{"formula": "CaAg2Zn3", "sg": "P6/mmm", "case": "(30-31) surface", "xc": "r²SCAN", "surface energy [J/m2]": 0.99}